{"formula": "rhombohedral BaTiO3", "sg": "R3m", "case": "interstitial Mo", "xc": "r²SCAN", "remark": "the spin is unsure; a lower state may be missing; the guest may have taken a host atom's site", "on-site magnetic moment of Mo in the +3 charge state, integrated over the PAW sphere [Bohr magnetons]": 1.34}